Calculated properties

Ac1 Lu1 Se3 (space group Cmcm) was studied in HISS, where its wavenumber of the lowest-lying optical phonon at the Brillouin zone centre (negative if imaginary) equals 48.89 cm-1.
Ag2 Cu1 Pt3 (space group P3̄m1) (+1% uniaxial strain along [11-20]) was studied in r2SCAN meta-GGA, where its wavenumber of the lowest-lying optical phonon at the Brillouin zone centre (negative if imaginary) equals 32.18 cm-1.